DFT results

Crystal & System & Method & Remark & ω_harm [cm^-1] & ν̃_harm with H replaced by ²H [cm^-1] \\
\hline
α-cristobalite SiO2(101) slab bearing 4.9 single silanols (≡Si-OH) per square nanometer of surface & band of the antisymmetric Si-O stretch of O bonded to two Si (one mode per cell) at the reacting site before the step O-SiMe3* + GaMe3 → O-GaMe2* + SiMe4 (earlier: SiMe3(NMe2) binds at O-H and loses NMe2 as HNMe2), 1.6 nm² cell & r2SCAN+rVV10 & such values missed their lab check in r2SCAN+rVV10 & 1085 & 1085 \\